Calculated properties

Q: What does PET-OMat-S (machine-learned potential) give for HfSbY (No. 129)?
A: The elastic constant C$_{44}$ is 40.41 GPa, the Poisson's ratio (Voigt–Reuss–Hill average) is 0.303, the v$_{L}$ (polycrystal) is 3.874 km/s, the S-wave velocity of the polycrystalline material is 2.061 km/s and the Debye temperature derived from elastic moduli is 233.8 K.

Task: estimate the PET-MAD-S 1.6+D3(BJ) (machine-learned potential) result for Ba$_{3}$PoSe$_{2}$ (No. 164).
Answer: elastic constant C$_{44}$ 28.70 GPa, Poisson's ratio (Voigt–Reuss–Hill average) 0.265, v$_{L}$ (polycrystal) 3.444 km/s, S-wave velocity of the polycrystalline material 1.948 km/s and Debye temperature derived from elastic moduli 190.8 K

Task: estimate the SevenNet-0 (machine-learned potential) result for CsCuF$_{3}$ (No. 127).
Answer: elastic constant C$_{44}$ 17.83 GPa, Poisson's ratio (Voigt–Reuss–Hill average) 0.285, v$_{L}$ (polycrystal) 2.859 km/s, S-wave velocity of the polycrystalline material 1.567 km/s and Debye temperature derived from elastic moduli 200.4 K

Task: estimate the MACE-MPA-0 (machine-learned potential) result for AlAu$_{2}$CaGa (No. 129).
Answer: elastic constant C$_{44}$ 20.04 GPa, Poisson's ratio (Voigt–Reuss–Hill average) 0.379, v$_{L}$ (polycrystal) 3.298 km/s, S-wave velocity of the polycrystalline material 1.455 km/s and Debye temperature derived from elastic moduli 178.0 K